First-principles data

[r2SCAN meta-GGA] Si(111), with one H on each top Si atom, then modified (added H: 1.7 per nm²), recoil ejection of SiH from the surface, SiH group with 3 Si–Si bonds to the solid and its Si at 1.50 Å below the outermost atom, launched as a whole along the outward normal, 1.15 nm² surface cell, T = 0 K (remark: Bader's method divides the host's own bonds unreliably): Bader charge of the kicked Si (before the kick) = 0.61 e, mean Bader charge of the Si bonded to it (before the kick) = 0.63 e